First-principles data

compound; symmetry; method; lowest optical phonon at the zone centre (negative if imaginary) [cm⁻¹]
InN3Sc2; No. 139; DFT-PBEsol; 133.3